| Compound | Space group | System | Theory | Remark | Result |
|---|---|---|---|---|---|
| CdHg4SSe4 | Imm2 | (010) surface, 6.5 Å film | r2SCAN+D4 | - | surface energy 0.34 J/m2 |
| rhombohedral Bi1 O3 Y1 | R$\bar{3}$, No. 148 | (0001) face, 4.9 Å film | HSE | - | surface energy 1.37 J/m2 |
| PbCd2ZnSe4 | Cm | - | N12 | doubtful: it includes the strain energy of another functional's geometry | energy of formation -0.45 eV/atom |
| monoclinic Br2 Cl4 Tl2 W1 | C2/m, No. 12 | (001) face, 11.4 Å film | HSE | doubtful: it includes the strain energy of another functional's geometry | surface energy 0.01 J/m2 |
| A15 Nb$_3$Si | - | - | GGA-PBEsol | - | density of states within about 0.4 eV of the Fermi level 1.075 states/eV per atom |
| tetragonal Ni4 Pd1 | I4/mmm, No. 139 | (101) face, 10.1 Å film | HSE | doubtful: it includes the strain energy of another functional's geometry | surface energy 1.25 J/m2 |
| tetragonal Ge1 Ru2 Sn1 | P4/mmm, No. 123 | - | GGA-PBEsol | without LO-TO splitting | top optical phonon 249 cm-1 |
| La2 Pd1 Pt1 | - | film, in (11$\bar{2}$0) orientation,, about 8 Å thick ({110} on the underlying cubic axes), with Y for the outermost La | GGA-PBEsol | - | mean distance to the nearest neighbour 2.774 Å; height between the outermost atoms 6.358 Å; distance from a replaced site to the nearest atom of the rest of the film 2.725 Å |